First-principles data

CuCl2(001) surface, top Cu atom (originally bonded to 4 Cl) carrying 2 NMe2 (the surface has 2 Cl fewer), simulation cell with a 1.67 nm² cross-section parallel to the surface
functional: r2SCAN+rVV10
remark: a lower magnetic state may exist; a state may be metastable; another spin state is close in energy; its electronic state is in doubt
Bader charge on Cu: 0.99 e
total Bader charge of the ligands: -0.53 e
Δz of the Cu atom (positive outward): 0.72 Å
length of the shortest bond between Cu and a surface atom: 2.35 Å
remaining back-bond count of the Cu atom to the surface: 3